Calculated properties

Crystal	Symmetry	System	Theory	Theoretical widest gap near the Fermi level [eV]	Theoretical gap between filled and empty levels [eV]
monoclinic B6P5Sb	Cm	neutral antimony on the phosphorus site (Sb_P) (site 4 of 5), 48-atom cell	DD-r2SCANH	1.210	1.210